DFT results

4H-SiC (space group P63mc), Ti on Si's site next to interstitial C, 4H polytype, charge -1, spin 1/2, on the quasi-cubic site of Si, about Cs symmetry, nucleus: Si with 4 C at 1.71 to 1.87 Å, 1.71 Å from the atom with the most spin by r2SCAN on HSE06 geometries => spin-up minus spin-down electron count in the atom's Voronoi cell 0.006 electrons
F-terminated Ge(100)-(2×1) (one F per dimer atom), etch step (*Ge)2GeF2 + H2O(g) → (*Ge)GeF2(OH) + *GeH (H2O breaking the Ge-Ge back bond; once the site has reacted with 1 F2), 1.28 nm² cell by r2SCAN+rVV10 => final-state length of the newly formed Ge–O bond 1.77 Å, final-state length of the newly formed Ge–H bond 1.53 Å
reaction N2H4* → 2 NH2* on Ru(0001) precovered with 1.9 chd per nm², 1.59 nm² cell, chd: 1,3-cyclohexadiene by rev-vdW-DF2 (remark: this method missed its lab check on clean surfaces' barriers; the clean surface's cell may differ in width) => change in apparent activation energy relative to the clean surface, both measured from the gas phase 0.43 eV
near-interface V_Si decorated with H at the Si4O5N2–Si(001) interface, 3.4 Å into the Si from interface 1 by HSE06 (remark: one site in one model) => spin-only total magnetic moment of the supercell, charge state +1 0.00 μ_B, d(H–Si), shortest bond of the H atom, q = +1 1.491 Å, IAO atomic charge of H for the defect in charge state +1 -0.10 e
rutile TiO2, clean (110) surface, ordered monolayer of the carboxylic acid C13H10O2 (R-COOH → RCOO* + H*, R = biphenyl-4-yl, H* on a surface anion), 5.23 molecules per nm², 2 per cell by optB88-vdW on rev-vdW-DF2 geometries (remark: this kind of calculation missed its lab check; sensitive to the slab's thickness; such changes were mostly too negative; not every molecule is bonded to the surface; protons moved, so the layer isn't quite the equation's product) => ΔWF upon coating (vacuum-level offset, band bending not included) -2.51 eV
interstitial H in amorphous Sn-Zn oxide (Sn:Zn = 1:1), 155-atom sample no. 2 by HSE06 (relaxed in HSE06) (remark: a learned potential made the glass; not checked against measurements; the RPA puts such levels lower in energy; corrected for the glass's own relaxation) => Ec − E(+1/-1) between the ground-state sites of the two charge states (q = -1: hydride only) -0.89 eV
fluorinated rutile SnO2(110) surface with F coverage of 9.3 nm⁻², reaction Sn* + DME(g) → Sn(DME)* (DME = 1,2-dimethoxyethane) at a top Sn atom (originally bonded to 5 O and 1 F), 1.29 nm² cell by r2SCAN+rVV10 (remark: not checked against measurements; a state may be metastable; sensitive to the slab's thickness) => reaction energy of the ligand's uptake 0.73 eV
cubic Cu2O (cuprous oxide) (space group Pn-3m, #224), O-site Cl (Cl_O), net spin 1 μB at charge 0 and 0 μB at charge -1, in a metastable form at charge -1 by HISS (remark: it has rearranged away from the named sites; one charge is never the lowest (negative U)) => configuration coordinate displacement ΔQ for the 0/-1 transition 4.29 amu^½ Å, largest single-atom relaxation between charge states 0 and -1 0.43 Å
polar orthorhombic (Pca21) Hf0.5Zr0.5O2 with Tb on 12.5% of the cation sites and compensating vacancies on 3.12% of the O sites, stress-free, one quasi-random Hf14Zr14Tb4O62 cell, uniform polarization reversal with oxygen crossing the cation planes, through Pbcm by r2SCAN (remark: not checked against measurements) => energy barrier to polarisation reversal, ΔEb 173.2 meV per formula unit, energy offset of the reversed-polarization state from the starting state, without dopant migration 25.5 meV per formula unit, ½ΔP on switching, c-axis component 70.4 μC/cm2
P42/nmc ZrO2 with 1.56% of the anion sites occupied by N and 1.56% by H, stress-free, Zr32O62NH cell by r2SCAN+rVV10 => effective CN of N 3.7, average bond length lav of N 2.136 Å
an In vacancy near the interface of Al2O3 on In-terminated InP(001), 6.5 Å into the InP from interface 1, the upper cation-terminated (001) face of InP against Al2O3, at a site bonded to 4 P by TASK (remark: one site in one model; shallow levels aren't counted; the defect moves or rebonds away from this site) => most stable defect charge state with the Fermi energy at the valence-band maximum of InP 1 e, thermodynamically stable charge state at EF = E_CBM in InP -3 e
Al(N(CH3)2)F on the Al-terminated Ni2Al3(10-11) surface by rev-vdW-DF2 => shortest bond from adsorbate Al to surface Al 2.64 Å, minimum bond length from adsorbed-species nitrogen to surface aluminum 1.99 Å, Al–N bond distance in the adsorbate 1.98 Å, C–N bond distance in the adsorbate 1.48 Å, Al–F bond distance in the adsorbate 1.69 Å